DFT-PBEsol predicts that the (100) surface of Ni2AuZn in I-4m2 (3.7 Å film) has a surface energy per unit area of 1.74 J/m².